Calculated properties

At the RPBE level, a single Cu adatom at a B step (with a triangular microfacet), with Sb in every second site of its edge, of Cu(111) (remark: the same calculation in r2SCAN+rVV10 missed its lab check on metal adatoms; the adatom is metastable, as it's lower once it enters or rearranges the surface; the added element's arrangement is assumed) shows an adsorption energy at the step's foot, from the free atom (negative if bound) of -2.612 eV.